* amorphous Si30B8O72 (borosilicate glass, 4 B : 15 Si), one triplet O2 molecule, at one cell's bottleneck, in a ring of 6 Si, 2 B and 8 O atoms, centred 2.21 Å from the nearest atom of the undisturbed glass, closest contact O to O 2.47 Å: r2SCAN+rVV10 (remark: the glass is a bond-switching model; the search can miss sites where the gas takes an electron or reacts) length of the activated jump 7.1 Å, max. net displacement of a matrix atom in the diffusion jump 0.4 Å, activation energy for that single hop out of the shallower well (coarser computational settings) 0.35 eV, diffusion barrier of that individual hop from its more stable site, with coarser settings 0.71 eV
* amorphous In-Ga mixed oxide with a molar In-to-Ga ratio of 2:1, In atom (bonded to 6 O; to 5 O without the defect; 2.61 Å from the defect) at an O vacancy holding two H (charge +2; as one H on metal and a hydroxyl; the missing O was bonded to 2 In and 2 Ga; nearest metals Ga at 1.8 Å, Ga at 1.9 Å, In at 2.7 Å, In at 3.2 Å and Ga at 3.5 Å): r²SCAN (remark: not checked against measurements; a learned potential made the glass; includes a lasting rearrangement of the glass; without the cell's charged background, about 0.2 eV higher per unit of positive charge; with the core hole its sign may differ) In 1s BE shift (initial state only) vs. mean In BE of the defect-free film 0.13 eV, initial-state In 1s core-level binding energy shift relative to the same atom in the defect-free structure -0.39 eV
* amorphous Ga-Zn mixed oxide with a molar Ga-to-Zn ratio of 1:5, O atom (neighbours Zn at 1.92 Å (which has 3 O), Zn at 1.99 Å (4 O), Zn at 2.00 Å (4 O), Zn at 2.06 Å (3 O); 2.91 Å from the defect) at an O vacancy holding two H (charge 0; as two H on metals; the missing O was bonded to 2 Ga and 1 Zn; nearest metals Ga at 1.8 Å, Zn at 2.0 Å, Ga at 2.8 Å, Zn at 3.2 Å and Zn at 3.3 Å): r²SCAN (remark: such values missed their lab check; a learned potential made the glass; includes a lasting rearrangement of the glass; the sign means little, as η is near 1) ¹⁷O quadrupole coupling C_Q (eQV_zz/h) -2.26 MHz, asymmetry parameter of the nuclear quadrupole interaction 0.99
* HfN(100), Hf/N-terminated: cyclo[C(CH2)CHCHCHCH]* → cyclo[C(CH)CHCHCHCH]* + H*: optB88-vdW//rev-vdW-DF2 (remark: the same calculation in rev-vdW-DF2 missed its lab check) energy barrier for the surface reaction from the adsorbed initial state 1.75 eV, apparent activation energy relative to the gas-phase reactant -1.69 eV